YNiIn6 in P4/mmm | r2SCAN meta-GGA | electrons per atom (filled shells, In 5p): 2.1 | band centre from the Fermi level (filled shells, In 5p): -3.59 eV
tetragonal Ni6Pd2Pt in P42/mnm | r2SCAN meta-GGA | electrons per atom (filled shells, Ni 3d): 8.8 | band centre from the Fermi level (filled shells, Ni 3d): -2.19 eV | electrons per atom (filled shells, Pd 4d): 9.3 | band centre from the Fermi level (filled shells, Pd 4d): -3.53 eV | electrons per atom (filled shells, Pt 5d): 9.1 | band centre from the Fermi level (filled shells, Pt 5d): -3.56 eV
triclinic C13H10ClNO2 in P1 | r2SCAN+rVV10 | electrons per atom (filled shells, C 2p): 2.7 | band centre from the valence band top (filled shells, C 2p): -5.35 eV | electrons per atom (filled shells, H 1s): 0.7 | band centre from the valence band top (filled shells, H 1s): -5.81 eV | electrons per atom (filled shells, O 2p): 4.6 | band centre from the valence band top (filled shells, O 2p): -3.54 eV
LaBiCu2O2S2 in P4mm | r2SCAN meta-GGA | electrons per atom (filled shells, S 3p): 4.9 | band centre from the valence band top (filled shells, S 3p): -3.71 eV
orthorhombic Mo12CoSi3 in Pmmm | r2SCAN meta-GGA | electrons per atom (filled shells, Mo 4d): 5.3 | band centre from the Fermi level (filled shells, Mo 4d): -3.00 eV | electrons per atom (filled shells, Co 3d): 7.6 | band centre from the Fermi level (filled shells, Co 3d): -2.55 eV | electrons per atom (filled shells, Si 3p): 2.8 | band centre from the Fermi level (filled shells, Si 3p): -4.35 eV
monoclinic ordered RhSn0.75Si0.25 in Pm | r2SCAN meta-GGA | electrons per atom (filled shells, Si 3p): 2.5 | band centre from the Fermi level (filled shells, Si 3p): -3.67 eV
monoclinic LaMnZn11 in C2/m | r2SCAN meta-GGA | electrons per atom (filled shells, La 5d): 3.4 | band centre from the Fermi level (filled shells, La 5d): -2.17 eV | electrons per atom (filled shells, La 4f): 0.2 | band centre from the Fermi level (filled shells, La 4f): -1.81 eV | electrons per atom (filled shells, Mn 3d): 5.8 | band centre from the Fermi level (filled shells, Mn 3d): -3.13 eV
monoclinic KNbS6 in Cc | r2SCAN meta-GGA | electrons per atom (filled shells, K 3p): 6.0 | band centre from the valence band top (filled shells, K 3p): -13.38 eV | electrons per atom (filled shells, Nb 4d): 3.9 | electrons per atom (filled shells, S 3p): 4.3 | band centre from the valence band top (filled shells, S 3p): -3.32 eV
tetragonal K2ZnSnO4 in I-4 | r2SCAN meta-GGA | electrons per atom (filled shells, K 3p): 6.0 | band centre from the valence band top (filled shells, K 3p): -12.15 eV | electrons per atom (filled shells, Zn 3d): 10 | band centre from the valence band top (filled shells, Zn 3d): -4.10 eV | electrons per atom (filled shells, Sn 5s): 0.7 | band centre from the valence band top (filled shells, Sn 5s): -5.84 eV
triclinic C10H8F3NO in P-1 | r2SCAN+rVV10 | electrons per atom (filled shells, N 2p): 3.3 | band centre from the valence band top (filled shells, N 2p): -5.99 eV | electrons per atom (filled shells, F 2p): 5.1 | band centre from the valence band top (filled shells, F 2p): -6.65 eV
tetragonal Ba5Pd2Bi in I4/mcm | r2SCAN meta-GGA | electrons per atom (filled shells, Ba 5p): 6.0 | band centre from the Fermi level (filled shells, Ba 5p): -14.45 eV | electrons per atom (filled shells, Pd 4d): 9.7 | band centre from the Fermi level (filled shells, Pd 4d): -2.75 eV | electrons per atom (filled shells, Bi 6s): 1.9 | band centre from the Fermi level (filled shells, Bi 6s): -10.58 eV
orthorhombic In2AmTe4 in Cccm | r2SCAN+rVV10 | electrons per atom (filled shells, In 5s): 1.1 | band centre from the Fermi level (filled shells, In 5s): -6.53 eV | electrons per atom (filled shells, In 5p): 1.7 | electrons per atom (filled shells, Am 6d): 1.5 | electrons per atom (filled shells, Am 5f): 6.9 | band centre from the Fermi level (filled shells, Am 5f): -0.21 eV
Mn3Cr3O8 in C2/m | r2SCAN+U | electrons per atom (filled shells, Mn 3d): 5.1 | band centre from the valence band top (filled shells, Mn 3d): -3.20 eV | electrons per atom (filled shells, Cr 3d): 4.1 | band centre from the valence band top (filled shells, Cr 3d): -2.79 eV | electrons per atom (filled shells, O 2p): 5.1 | band centre from the valence band top (filled shells, O 2p): -4.34 eV
orthorhombic PuAsOSe2 in Pccm | r2SCAN meta-GGA | electrons per atom (filled shells, As 4p): 2.5 | band centre from the Fermi level (filled shells, As 4p): -4.06 eV | electrons per atom (filled shells, O 2p): 4.7 | band centre from the Fermi level (filled shells, O 2p): -4.78 eV | electrons per atom (filled shells, Se 4p): 4.3 | band centre from the Fermi level (filled shells, Se 4p): -3.23 eV
Sr2AlUS6 in P21/c | r2SCAN meta-GGA | electrons per atom (filled shells, Al 3p): 1.7 | electrons per atom (filled shells, U 6d): 2.8 | electrons per atom (filled shells, U 5f): 2.9 | band centre from the valence band top (filled shells, U 5f): -0.85 eV | electrons per atom (filled shells, S 3p): 4.8 | band centre from the valence band top (filled shells, S 3p): -1.99 eV
tetragonal Ag5BiF8 in I-4 | r2SCAN meta-GGA | electrons per atom (filled shells, F 2p): 5.7 | band centre from the valence band top (filled shells, F 2p): -3.81 eV
orthorhombic C7H7NO4 in Pna21 | r2SCAN+rVV10 | electrons per atom (filled shells, C 2p): 2.7 | band centre from the valence band top (filled shells, C 2p): -4.90 eV | electrons per atom (filled shells, H 1s): 0.7 | band centre from the valence band top (filled shells, H 1s): -5.69 eV | electrons per atom (filled shells, O 2p): 4.4 | band centre from the valence band top (filled shells, O 2p): -4.09 eV
LaNi4Al6 in P-6m2 | r2SCAN meta-GGA | electrons per atom (filled shells, Al 3p): 2.2 | band centre from the Fermi level (filled shells, Al 3p): -3.71 eV
trigonal Y2Cu6Al in P-3m1 | r2SCAN meta-GGA | electrons per atom (filled shells, Y 4d): 2.3 | band centre from the Fermi level (filled shells, Y 4d): -2.46 eV | electrons per atom (filled shells, Cu 3d): 9.7 | band centre from the Fermi level (filled shells, Cu 3d): -3.17 eV | electrons per atom (filled shells, Al 3p): 2.8 | band centre from the Fermi level (filled shells, Al 3p): -2.69 eV
Nb4SiC3 in P63/mmc | r2SCAN meta-GGA | electrons per atom (filled shells, Nb 4d): 4.0 | electrons per atom (filled shells, Si 3p): 2.7 | band centre from the Fermi level (filled shells, Si 3p): -3.54 eV | electrons per atom (filled shells, C 2p): 3.2 | band centre from the Fermi level (filled shells, C 2p): -4.67 eV
K3Ge(OH)S3·H2O in P-1 | r2SCAN meta-GGA | electrons per atom (filled shells, K 3p): 6.0 | band centre from the valence band top (filled shells, K 3p): -12.75 eV | electrons per atom (filled shells, Ge 4s): 1.0 | band centre from the valence band top (filled shells, Ge 4s): -9.16 eV | electrons per atom (filled shells, Ge 4p): 1.9 | band centre from the valence band top (filled shells, Ge 4p): -5.27 eV
monoclinic Cs2Sn2Se5 in C2/c | r2SCAN+rVV10 | electrons per atom (filled shells, Cs 5p): 6.0 | band centre from the valence band top (filled shells, Cs 5p): -7.52 eV | electrons per atom (filled shells, Sn 5s): 1.3 | band centre from the valence band top (filled shells, Sn 5s): -7.27 eV | electrons per atom (filled shells, Sn 5p): 2.1 | electrons per atom (filled shells, Se 4p): 4.7
tetragonal La2MnRh3Ge4 in P-4m2 | r2SCAN meta-GGA | electrons per atom (filled shells, Rh 4d): 8.3 | band centre from the Fermi level (filled shells, Rh 4d): -2.92 eV | electrons per atom (filled shells, Ge 4s): 1.3 | band centre from the Fermi level (filled shells, Ge 4s): -9.24 eV | electrons per atom (filled shells, Ge 4p): 2.8 | band centre from the Fermi level (filled shells, Ge 4p): -3.36 eV
monoclinic SrGe2O5 in C2/c | r2SCAN meta-GGA | electrons per atom (filled shells, Ge 4s): 0.6 | band centre from the valence band top (filled shells, Ge 4s): -7.63 eV | electrons per atom (filled shells, Ge 4p): 1.0 | band centre from the valence band top (filled shells, Ge 4p): -4.43 eV | electrons per atom (filled shells, O 2p): 5.1 | band centre from the valence band top (filled shells, O 2p): -2.36 eV